Simulation summary

According to SCAN, ordered Mg0.8Zn0.2S0.4Te0.6 [R3m, #160] has a hole mass (harmonic mean over directions) of 0.392 m_e.